Calculated properties

| Crystal | Symmetry | Theory | Result |
|---|---|---|---|
| YRuGa2 | P21/m | r2SCAN | worst-axis resistivity scaling figure of merit ρ0 × λ 23.1 ×10⁻¹⁶ Ω m² |
| RuAl2 | I4/mmm | r2SCAN | worst-axis resistivity scaling figure of merit ρ0 × λ 454 ×10⁻¹⁶ Ω m² |
| rhombohedral Y4Pd2Cu | R-3m | r2SCAN | worst-axis resistivity scaling figure of merit ρ0 × λ 17.6 ×10⁻¹⁶ Ω m² |
| orthorhombic Ag14ZnSn | Amm2 | r2SCAN | worst-axis resistivity scaling figure of merit ρ0 × λ 15.0 ×10⁻¹⁶ Ω m² |
| rhombohedral Y3ZrCo8 | R3m | r2SCAN | worst-axis resistivity scaling figure of merit ρ0 × λ 19.3 ×10⁻¹⁶ Ω m²; current spin polarization 32 % |
| tetragonal Pd12Ag3Al | P4/mmm | r2SCAN | worst-axis resistivity scaling figure of merit ρ0 × λ 8.71 ×10⁻¹⁶ Ω m² |
| V6WGe | Amm2 | r2SCAN | worst-axis resistivity scaling figure of merit ρ0 × λ 16.5 ×10⁻¹⁶ Ω m² |
| hexagonal HfRuSi | P-62m | r2SCAN | worst-axis resistivity scaling figure of merit ρ0 × λ 45.8 ×10⁻¹⁶ Ω m² |